{"compound": "β-Si3N4(0001) with 6.0 Cl and 6.0 NH per nm²", "system": "recoil ejection of NH from the surface, 11.86 eV center-of-mass recoil of NH along the outward normal, with its N atom 1.88 Å below the highest atom and 2 N-Si bonds to the substrate, cell area 1.50 nm², T = 0 K, one trajectory", "method": "r2SCAN molecular dynamics", "vertical displacement of NH at 150.34 fs [Å]": 3.51, "vertical displacement of NH at 190.84 fs [Å]": 4.02, "vertical displacement of NH at 222.34 fs [Å]": 4.51}